GGA-PBEsol predicts that CoAl4Ni2Cu (P4mm) (remark: without LO-TO splitting) has a maximum zone-center phonon frequency (no LO-TO splitting) of 389 cm-1.
GGA-PBEsol gives La3Pt2AuIn3 (P-62m) (remark: without LO-TO splitting) a maximum zone-center phonon frequency (no LO-TO splitting) of 151 cm-1.
PET-OMat-S (machine-learned potential) gives TaNi6Ge (P4/mmm) (remark: without LO-TO splitting) a maximum zone-center phonon frequency (no LO-TO splitting) of 261 cm-1.
GGA-PBEsol gives CsCdSb (P6_3mc) (remark: without LO-TO splitting) a maximum zone-center phonon frequency (no LO-TO splitting) of 152 cm-1.
PET-OMAD-S (machine-learned potential) gives NbMo (Imm2) (remark: without LO-TO splitting) a maximum zone-center phonon frequency (no LO-TO splitting) of 255 cm-1.
MACE-MPA-0 (machine-learned potential) predicts that CdRu2P (Cmcm) (remark: doubtful: it relaxed to a cell whose proportions differ from the given one's by over 8%; without LO-TO splitting) has a maximum zone-center phonon frequency (no LO-TO splitting) of 468 cm-1.
MACE-MPA-0 (machine-learned potential) predicts that MoPt2Cu (I4/mmm) (remark: without LO-TO splitting) has a maximum zone-center phonon frequency (no LO-TO splitting) of 202 cm-1.
r²SCAN+D3(BJ) predicts that C10H6B2F4N4 (C2/m) (external pressure of 6 GPa) (remark: without LO-TO splitting) has a maximum zone-center phonon frequency (no LO-TO splitting) of 3534 cm-1.
SevenNet-l3i5 (machine-learned potential) gives SrPd2GaP (I4mm) (remark: without LO-TO splitting) a maximum zone-center phonon frequency (no LO-TO splitting) of 255 cm-1.
GGA-PBEsol predicts that RhCo5 (P-62m) (remark: without LO-TO splitting) has a maximum zone-center phonon frequency (no LO-TO splitting) of 273 cm-1.
rigid-ion Morse (force field) gives BaEr2MnO5 (Immm) (remark: without LO-TO splitting) a maximum zone-center phonon frequency (no LO-TO splitting) of 803 cm-1.
r²SCAN+D3(BJ) gives C12H16NiO2S8 (P-1) (external pressure of 2 GPa) (remark: without LO-TO splitting) a maximum zone-center phonon frequency (no LO-TO splitting) of 3143 cm-1.
GGA-PBEsol gives Zr2V3Mo2 (R-3m) (remark: without LO-TO splitting) a maximum zone-center phonon frequency (no LO-TO splitting) of 233 cm-1.
PET-OMat-S (machine-learned potential) predicts that V2Pb (I4/mmm) (remark: without LO-TO splitting) has a maximum zone-center phonon frequency (no LO-TO splitting) of 263 cm-1.
MACE-MPA-0 (machine-learned potential) gives TaRuAgO6 (P312) (remark: without LO-TO splitting) a maximum zone-center phonon frequency (no LO-TO splitting) of 684 cm-1.
r²SCAN predicts that La2Pt2In (P4/mbm) (remark: without LO-TO splitting) has a maximum zone-center phonon frequency (no LO-TO splitting) of 152 cm-1.
GGA-PBEsol predicts that CdTi2Mo (P4/mmm) (remark: without LO-TO splitting) has a maximum zone-center phonon frequency (no LO-TO splitting) of 274 cm-1.
r²SCAN gives Ca2MgRu2 (Immm) (remark: without LO-TO splitting) a maximum zone-center phonon frequency (no LO-TO splitting) of 321 cm-1.
HSE gives MnRh2Sb (I4/mmm) (remark: without LO-TO splitting) a maximum zone-center phonon frequency (no LO-TO splitting) of 221 cm-1.
MACE-MPA-0 (machine-learned potential) predicts that Ce2S2Te (I4/mmm) (remark: without LO-TO splitting) has a maximum zone-center phonon frequency (no LO-TO splitting) of 269 cm-1.
r²SCAN+D3(BJ) predicts that C20H10N4S2 (P-1) (external pressure of 2 GPa) (remark: without LO-TO splitting) has a maximum zone-center phonon frequency (no LO-TO splitting) of 3247 cm-1.
PET-OMAD-S (machine-learned potential) predicts that Li2ScGaSe2Te2 (P1) (remark: without LO-TO splitting) has a maximum zone-center phonon frequency (no LO-TO splitting) of 409 cm-1.
GGA-PBEsol predicts that scheelite-type KTcO4 (+0.8% (001) biaxial strain) (remark: without LO-TO splitting) has a maximum zone-center phonon frequency (no LO-TO splitting) of 922 cm-1.
PET-OMat-S (machine-learned potential) predicts that Zr4NiIrGe2Si2 (Cm) (remark: without LO-TO splitting) has a maximum zone-center phonon frequency (no LO-TO splitting) of 420 cm-1.